Q: What does DFT-r2SCAN give for one Cl atom replacing one O atom in a-InGaZnO$_4$ cooled at a rate of 270 K ps⁻¹ (charge -1, as a chloride ion, with two electrons trapped near it, with Cl bonded to Ga at 2.21 Å, Ga at 2.29 Å, In at 2.95 Å) (remark: a learned potential made the glass)?
A: The highest harmonic wavenumber of the defect's atoms, with the host held is 355 cm-1 and the Bader charge of that Cl is -0.63 e.

Q: What does DFT-r2SCAN give for the Σ33 (225)[1-10] symmetric tilt grain boundary in diamond-cubic Si (remark: not checked against measurements)?
A: The grain boundary energy is 0.779 J/m² and the excess volume per area is 0.07 Å.

Task: estimate the DFT-HSE06 result for Al1 Si1 Y1 (Cmcm, No. 63) (r2SCAN cell and atomic positions, with b > c > a).
Answer: ballistic conductance per area (across the (001) plane) 0.360 ×10¹⁵ S/m², ballistic conductance per area (across the (100) plane) 0.501 ×10¹⁵ S/m², ballistic conductance per area (across the (010) plane) 0.264 ×10¹⁵ S/m², ballistic conductance per area (across the (110) plane) 0.476 ×10¹⁵ S/m², ballistic conductance per area (across the (101) plane) 0.450 ×10¹⁵ S/m² and ballistic conductance per area (across the (011) plane) 0.350 ×10¹⁵ S/m²

Q: What does LAK on r2SCAN geometries give for a Zn atom (neighbours O at 1.95, 1.96 and 2.06 Å; H at 1.69 Å; nearest metal Zn at 2.74 Å; 1.69 Å from the defect) at an O vacancy holding one H (charge +1; as H on metal; the missing O was bonded to 2 In and 2 Zn; nearest metals Zn at 2.2 Å, In at 2.2 Å, Zn at 2.6 Å, Zn at 2.6 Å and In at 2.7 Å) in amorphous 5:1:6 indium-gallium-zinc oxide (remark: such values missed their lab check; a learned potential made the glass; the sign means little, as η is near 1)?
A: The quadrupole coupling C_Q of ⁶⁷Zn is 12.8 MHz and the field-gradient asymmetry η is 0.85.

Task: estimate the DFT-HSE06 result for O_i near the a-HfO$_2$/a-InGaZnO$_4$ interface (0.5 Å into the amorphous HfO2 from interface 1, bonded to 1 Hf + 1 O + 1 Zn at charge 0, bonded to 1 Hf + 1 In + 1 Zn at charge -2) (remark: one site in one model; shallow levels aren't counted; includes a wider rearrangement of the stack; its depth differs with its charge).
Answer: stable charge with the Fermi level at the VBM of amorphous InGaZnO4 0.00 e and stable charge with the Fermi level at the CBM of amorphous InGaZnO4 -2 e

Task: estimate the r2SCAN-D4/SMD//B3LYP-D4 result for water attack on Ge(SiH$_3$)(OH)$_2$–H (molecular model of SiGe) with Ge–H bond scission in the aqueous phase (neat H₂O, associative path, 3 added explicit H₂O) (remark: this method missed its lab check; in ωB97M-V/SMD it lies below a neighboring minimum, so is no barrier from that side).
Answer: Gibbs energy of the first transition state relative to the separated reactants (Ge-O forms and 2 H transfers, 25 °C) 71.7 kJ/mol

Q: What does rev-vdW-DF2 give for the decomposition of adsorbed Al(Me-amd)I2 into adsorbed Al(Me-amd)I and one iodine adatom on the Al/Co-terminated (110) surface of CoAl (Me-amd: N,N'-dimethylacetamidinate) (remark: this method missed its lab check; an adsorbate has partly split)?
A: The activation barrier from the adsorbed reactant is 0.15 eV.

Task: estimate the DFT (LDA) result for perovskite-structured SrTiO$_3$ (unstressed I4/mcm cell, pseudocubic setting a ≤ b ≤ c, monodomain, constant strain, 0 K) (remark: the same calculation in r2SCAN+rVV10 missed its lab check; functionals disagree on whether it's polar; the soft mode is very sensitive to the pseudopotentials; omits the quantum motion that keeps real SrTiO3 non-polar).
Answer: lowest principal static permittivity 500, middle principal static permittivity 730 and highest principal static permittivity 730

Q: What does r2SCAN+rVV10//rev-vdW-DF2 give for the PO adsorbate on the Ni/Si-terminated NiSi(111) facet (remark: the same calculation in rev-vdW-DF2 missed its lab check)?
A: The formation energy (against H2O(g), PH3(g) and H2(g)) is -1.87 eV.

Q: What does DFT-PBEsol give for a surface Pd vacancy on Pd/Si-terminated Pd$_2$Si(11$\bar{2}$1) (Fe$_2$P structure) (lowest-energy surface reconstruction found within the (1×1) cell) (remark: not checked against measurements; the crystal distorts easily, so it may depend on the cell)?
A: The effective formation energy (against the bulk, stoichiometric crystal at 300 °C) is 0.71 eV.

Q: What does rev-vdW-DF2 on r2SCAN+rVV10 geometries give for the reaction Si-N + H2O → Si-OH + H-N of one molecule with one Si-N bond in hydrogenated amorphous silicon carbonitride (SiCN:H) with 39% H (modelled as Si36N22C28H54) (at one 1.72 Å bond picked as typical, with the attacked Si bonded to 3 N and 1 C, and the leaving N to 1 H and 2 Si at angles of 118° and 128° to the bond) (remark: not checked against measurements; the glass is a bond-switching model)?
A: The energy of the molecule beside the bond before it reacts (relative to the free gas and the empty glass) is -0.23 eV.

Task: estimate the r2SCAN-D4//ωB97X-D3(BJ) result for the gas-phase dissociation ZnCl2(C2H4) → ZnCl(C2H4) + Cl (remark: not checked against measurements).
Answer: bond dissociation energy at 0 K 4.04 eV

Task: estimate the DFT-PBEsol result for Ce-alloyed polar Pca2₁ ZrO$_2$ with Ce on 6.25% of cation sites ((111) film, -2% biaxial strain, Zr$_{30}$Ce$_2$O$_{64}$ SQS cell, single domain, axis 1 = long axis, axis 3 ∥ P (fluorite reference)) (remark: not checked against measurements).
Answer: piezoelectric constant d33,f of a clamped film (along its normal) -4.42 pm/V

Q: What does r2SCAN+rVV10//rev-vdW-DF2 give for HN(CH$_3$)$_2$(ads) on Si-terminated WSi$_2$(112), tetragonal phase (remark: the same calculation in rev-vdW-DF2 missed its lab check)?
A: The adsorption energy (negative if bound) is -1.62 eV and the formation energy (against CH4(g), NH3(g) and H2(g)) is 0.49 eV.

Q: What does r2SCAN+rVV10 give for a surface Ir atom (bonded to 9 Ir, and to C of the adsorbate; 0.1 Å above the adsorbate-free surface's top heavy atom; one of 3 alike) beside the adsorbed product of the step Pt(MeCp)Me3 → Pt(MeCp)Me2* + Me* on bare Ir(111) (coverage 0.98 per nm²) (remark: the product may have lower forms)?
A: The shortest bond length Ir-Ir is 2.71 Å, the longest bond length Ir-Ir is 2.76 Å and the bond length Ir-C (to the adsorbate) is 2.14 Å.

Task: estimate the harmonic transition-state theory on rev-vdW-DF2 result for the decomposition of surface-bound BHCl$_2$ to surface-bound BHCl and chlorine adatom on Rh(111) (remark: this method missed its lab check on barriers; further bonds break past the saddle).
Answer: log10 of the forward rate constant in s⁻¹ (200 °C) 11.8, log10 of the forward rate constant in s⁻¹ (300 °C) 12.0, log10 of the forward rate constant in s⁻¹ (400 °C) 12.1, log10 of the backward rate constant in s⁻¹ (300 °C, per site at unit coverages) 9.8 and log10 of the reaction probability per collision from the gas (300 °C) 0.0

Q: What does r2SCAN+rVV10 give for Ni lattice-matched in-plane to an Ru(0001) substrate (2 monolayers)?
A: The work function is 4.47 eV, the shortest distance from the first layer to substrate Ru is 2.56 Å, the Bader charge per atom of the first layer is 0.06 e, the magnitude of the top layer's Hirshfeld spin moment per atom is 0.91 μB and the top layer's d-band centre relative to the Fermi level is -1.67 eV.

Task: estimate the r2SCAN+rVV10 result for OH adsorbed on α-quartz SiO2(0001) with 9.7 geminal silanols per nm² (coverage 0.70 per nm², intact).
Answer: net Bader charge on the adsorbate 0.01 e, vacuum level shift on adsorption 0.07 eV and magnitude of the adsorbate's Hirshfeld spin moment 0.99 μB

Q: What does RPBE on r2SCAN geometries give for Zr replacing Ru at the peak of the γ-surface path for a 1/3[1$\bar{1}$00] displacement on (0001) in Ru (ruthenium) (P6$_3$/mmc, No. 194) (remark: not checked against measurements; the reference site may not be converged)?
A: The segregation energy (on the site nearest the fault plane, negative if bound) is -0.649 eV.

Task: estimate the DFT-HSE06 result for interstitial Ni in HfO2 (P42/nmc) (with the pure elements as reservoirs) (remark: a lower state may be missing; a hybrid suits this metal reservoir poorly; not checked against measurements).
Answer: formation energy with Fermi level in mid gap 2.04 eV, most stable charge with Fermi level in mid gap 2 e, formation energy with Fermi level at valence band top (charge +4) -7.16 eV, formation energy with Fermi level at valence band top (charge +3) -5.72 eV, formation energy with Fermi level at valence band top (charge +2) -4.27 eV and formation energy with Fermi level at valence band top (charge +1) -0.61 eV

Q: What does r2SCAN+rVV10 give for t-phase Hf$_{0.5}$Zr$_{0.5}$O$_2$ (P42/nmc) with 6.25% Y (cation-site basis) and 1.56% compensating O vacancies (O-site basis) (Hf$_{15}$Zr$_{15}$Y$_2$O$_{63}$ SQS supercell, one configuration, matched to the polar phase's (111) plane at -3% biaxial strain, own lowest-energy orientation) (remark: this method missed its lab check; the tetragonal cell is distorted, and is tetragonal only on average)?
A: The mean static permittivity (at fixed strain) is 20.7, the static permittivity normal to the film (at fixed strain, with its fourfold axis at about 55° to the film's normal) is 18.0, the lowest principal static permittivity (at fixed strain) is 15.9, the middle principal static permittivity (at fixed strain) is 20.1 and the highest principal static permittivity (at fixed strain) is 25.9.

Task: estimate the DFT-r2SCAN result for tin replacing nitrogen at the prismatic stacking fault on the (11$\bar{2}$0) plane in GaN (gallium nitride) (P6$_3$mc, No. 186) (shift vector 1/2[1$\bar{1}$01], supercell charge -1).
Answer: Bader charge of Sn (on the site nearest the fault plane) -0.54 e, distance from Sn to its nearest atom (on the site nearest the fault plane) 2.36 Å, Bader charge of Sn (far from the fault) -0.60 e and distance from Sn to its nearest atom (far from the fault) 2.337 Å

Q: What does transition-state theory on r2SCAN+rVV10 give for the reaction Ru(EtCp)2 → C14H17Ru* + H* (by C-H scission, and then H2O leaves to the gas; Ru(EtCp)2 = bis(ethylcyclopentadienyl)ruthenium) at a full inhibitor layer of aniline (bound by aniline + OH* → C6H6N* + H2O; 4.2 per nm²), less one molecule per cell, on Cu2O(100) with 5.6 bridging OH per nm² (a model of copper's native oxide) (1.43 nm² cell, gas at 10 Pa) (remark: not checked against measurements; an unconfirmed saddle; with estimated vibrations)?
A: The log10 of the net rate per site in s⁻¹, ignoring competing reactions (150 °C) is -13.6, the log10 of the net rate per site in s⁻¹, ignoring competing reactions (250 °C) is -10.4 and the log10 of the net rate per site in s⁻¹, ignoring competing reactions (350 °C) is -8.3.

Task: estimate the RPBE//r2SCAN+rVV10 result for a neutral P atom on Si's site in H-covered 3C-SiC(001)-2×1 (1.52 nm² surface cell) (remark: r2SCAN+rVV10 missed its lab check; a carrier lies partly on the slab's underside).
Answer: segregation energy from the ninth atomic layer to the top atomic layer (negative if favourable) -0.20 eV, segregation energy from the ninth atomic layer to the third atomic layer (between the dimer rows) (negative if favourable) 0.24 eV, segregation energy from the ninth atomic layer to the third atomic layer (under a dimer row) (negative if favourable) 0.22 eV and segregation energy from the ninth atomic layer to the top atomic layer, with that site's H gone to the gas as ½ H2 (negative if favourable) -1.28 eV

Q: What does DFT-HSE06 give for HfO$_2$:Gd,Ti (P21/c monoclinic), Gd on 6.25% and Ti on 3.12% of cation sites, compensating vacancies on 1.56% of O sites (0 GPa, Hf$_{29}$Gd$_2$TiO$_{63}$ quasirandom supercell, single configuration) (remark: not checked against measurements)?
A: The mean optical permittivity is 4.25.

Q: What does rev-vdW-DF2 give for a supported Re_4 cluster on bare α-Al$_2$O$_3$(0001) (lowest-energy structure found, unreacted with the surface) (remark: the same calculation in r2SCAN+rVV10 missed its lab check)?
A: The binding energy per atom against isolated adatoms (positive if bound) is 3.52 eV, the energy to detach one atom as an isolated adatom is 4.97 eV, the energy per atom relative to the bulk metal is 3.26 eV, the binding energy per atom against free atoms (positive if bound) is 4.82 eV and the energy to split into adsorbed clusters of 2 and 2 atoms is 3.98 eV.

Q: What does transition-state theory on optB88-vdW//r2SCAN+rVV10 give for the reaction Ru(EtCp)2 → Ru(EtCp)* + EtCp* (Ru(EtCp)2 = bis(ethylcyclopentadienyl)ruthenium) at a full inhibitor layer of butanal (bound by butanal → C4H7O* + ½ H2; 5.9 per nm²), less one molecule per cell, on clean Mo(110) (cell footprint 1.54 nm², gas pressure set to 10 Pa) (remark: not checked against measurements; from a constrained structure, not a true saddle; the final products' energy is unknown; the inhibitors move aside, over an unknown barrier; with estimated vibrations)?
A: The log10 of the net rate per site in s⁻¹, ignoring competing reactions (150 °C) is -72.8, the log10 of the net rate per site in s⁻¹, ignoring competing reactions (250 °C) is -59.2 and the log10 of the net rate per site in s⁻¹, ignoring competing reactions (350 °C) is -49.9.

Task: estimate the harmonic transition-state theory on r2SCAN+rVV10//rev-vdW-DF2 result for the reaction SiH2Cl2* → SiHCl2* + H* on Si-terminated CoSi2(111) precovered with 6.3 CH2CHCH2 per nm² (surface cell area 1.12 nm²) (remark: the same calculation in rev-vdW-DF2 missed its lab check on clean surfaces' barriers; the surface itself rearranges; the search may have missed a lower arrangement of the layer; the barrier may be too low, as DFT didn't follow the whole path; a lower path may have been missed).
Answer: log10 of the forward rate constant in s⁻¹ (200 °C) -12.1, log10 of the forward rate constant in s⁻¹ (300 °C) -7.9, log10 of the forward rate constant in s⁻¹ (400 °C) -5.0 and log10 of the reaction probability per collision from the gas (300 °C, if the layer doesn't block it) -20.2

Task: estimate the HSE06 on r2SCAN geometries result for an O atom (bonded to 2 In, 1 Ga and 1 Zn at 1.84 to 2.33 Å) in amorphous 2:1:2 indium-gallium-zinc oxide (pristine, quenched model 2) (remark: such values missed their lab check; a learned potential made the glass; the sign means little, as η is near 1).
Answer: quadrupole coupling C_Q of ¹⁷O 3.77 MHz

Task: estimate the ωB97X-D3(BJ) result for gaseous SiHCl2NHC(CH3)3.
Answer: dipole moment 2.89 D

Task: estimate the TASK on r2SCAN geometries result for Ge-doped InP (F-43m, 7.3×10²⁰ cm⁻³, 3.7% of P sites substituted) (ordered doping with neutral centers, lattice parameters constrained to undoped r2SCAN+rVV10 values, excluding spin-orbit coupling) (remark: not checked against measurements).
Answer: shift on doping of the lowest level into which the valence band edge splits -0.356 eV, spectral weight of the lowest level into which the valence band edge splits 26 %, shift on doping of the second-lowest level into which the valence band edge splits 0.264 eV and spectral weight of the second-lowest level into which the valence band edge splits 73 %

Task: estimate the ωB97M-V with measured sublimation enthalpies and rev-vdW-DF2's formation energy of the solid result for the reaction 7 Al(CH3CH(CH2)CH3)3(g) + TiF4(g) → Al3Ti(s) + 4 Al(CH3CH(CH2)CH3)2F(g) + 13 CH3C(CH2)CH3(g) + 13/2 H2(g) (remark: this method missed its lab check).
Answer: reaction enthalpy at 298 K 6.59 eV